Calculated properties

O-for-As substitution at a threefold As bonded to three Ga, close to the HfO2-on-GaAs(110) interface, lower GaAs (110) face against HfO2, interface 2, 1.1 Å into GaAs / HISS (remark: one site in one model; a metastable level in HSE06; the defect moves or rebonds away from this site; includes a wider rearrangement of the stack; the carrier is trapped on other atoms nearby; the same calculation in HSE06 missed its lab check) / ε(-1/-2) − E_VBM, GaAs: 0.59 eV
Ga_As defect near the interface between Al2O3 and As-terminated GaAs(001), 1.5 Å into the GaAs from interface 2, the lower As-terminated (001) face of GaAs against Al2O3, at a site bonded to 1 Al + 1 As + 2 Ga / TASK (remark: one site in one model; one charge is only metastable; includes a wider rearrangement of the stack; not converged with the cell's size; the same calculation in HSE06 missed its lab check) / ε(+2/+1) − E_VBM, GaAs: -0.02 eV
H interstitial near the interface of pseudomorphic Al0.25Ga0.75As with GaAs(001), 2.8 Å into the Al0.25Ga0.75As from interface 1, bonded to 1 As + 1 Ga at charge +1, bonded to 1 Al at charge -1 / HISS (remark: one site in one model; a metastable level in HSE06; the same calculation in HSE06 missed its lab check) / ε(0/-1) − E_VBM, GaAs: 0.36 eV